Calculated properties

At the DFT-PBEsol level, a (11-20)-oriented trigonal Ge5Si2C surface (No. 156) (3.8 Å thick) shows an electron affinity of 4.3 eV. According to DFT-PBE, a (11-20)-oriented rhombohedral SiGe surface (No. 166) (slab thickness 7.9 Å, H-passivated) has an electron affinity of 3.4 eV. Measurements on the (110) surface of AlSb (F-43m) find an electron affinity of 3.65 eV (single crystal, (110) face, photoelectric threshold minus gap). At the DFT-PBEsol level, a (110)-oriented AlSb surface (8.7 Å thick) shows an electron affinity of 4.2 eV. At the DFT-PBE level, a (110)-oriented zincblende CuCl surface (No. 216) (16.8 Å thick) (remark: doubtful: the cells may differ in a second way, such as a distortion that only some of them made, so their differences needn't come from the stated change) shows an electron affinity of 3.4 eV. According to PBE+D3(BJ), a 2D slab of monoclinic In4Se3S (No. 12) (2 ML) has an electron affinity of 4.6 eV. At the HSEsol level, the (11-20) surface of KO3Br (R3m) (8.9 Å film) shows an electron affinity of 2.0 eV. Experimentally, Ta2O5 (phase not stated) has an electron affinity of 3.3 eV. According to SCAN, a (010)-oriented orthorhombic Ta2O5 surface (No. 65) (19.5 Å thick) has an electron affinity of 4.6 eV. At the PBE+D3(BJ) level, a (11-20)-oriented rhombohedral Al5P3As2 surface (No. 160) (7.9 Å thick) shows an electron affinity of 4.3 eV. Experimentally, AlN (P63mc) has an electron affinity of 1.9 eV. According to DFT-HSE06, the (11-20) surface of layered hexagonal AlN (P63/mmc) (6.6 Å film) has an electron affinity of 2.5 eV. At the DFT-PBE level, a (11-20)-oriented trigonal La3LuO6 surface (No. 156) (7.7 Å thick) shows an electron affinity of 1.3 eV. According to vdW-DF-cx, a (010)-oriented monoclinic Sc2S3 surface (No. 12) (16.4 Å thick) has an electron affinity of 4.2 eV. According to DFT-HSE06, the (010) surface of AgBiS (Pnma) (4.4 Å film) has an electron affinity of 4.6 eV.